Calculations on orthorhombic Sr$_2$Pt$_2$Al [Fdd2] with r2SCAN yield a CIELAB lightness of 80, a CIELAB red-green coordinate a* of -3, a CIELAB b* of 13 and a chroma (C*$_{ab}$) of 13.
Calculations on orthorhombic La$_3$Ir$_2$Ge$_3$ [Cmcm] with r2SCAN yield a density of states at the Fermi energy of 0.64 per eV per atom.